We ran PBEsol on HSE06 geometries on interstitial Rh in 4H-SiC in P63mc (4H polytype, charge 0, spin 1/2, about C1 symmetry, nucleus: C with 4 Si at 1.81 to 2.03 Å and 1 Rh at 2.18 Å, 3.34 Å from the atom with the most spin) and found that its ¹³C isotropic hyperfine parameter a<sub>iso</sub> is 1.43 MHz, its axial component b of the carbon-13 hyperfine tensor (A∥ = a + 2b) is 4.11 MHz and its Voronoi spin population of the atom is 0.042 electrons.
We ran PBEsol on HSE06 geometries on a beryllium-vacancy complex in cubic diamond (C) (charge -1, spin 1/2, about Cs symmetry, nucleus: C with 3 C at 1.50 to 1.53 Å and 1 Be at 1.81 Å, 2.97 Å from the atom with the most spin, mean of 2 alike) and found that its ¹³C isotropic hyperfine parameter a<sub>iso</sub> is 7.08 MHz, its axial component b of the carbon-13 hyperfine tensor (A∥ = a + 2b) is 1.62 MHz and its Voronoi spin population of the atom is 0.011 electrons.